Q: What does r2SCAN+rVV10 with HSE06 band edges give for an Ag(111) coating on Cu$_{2}$O(111)?
A: The electron barrier is 0.953 eV.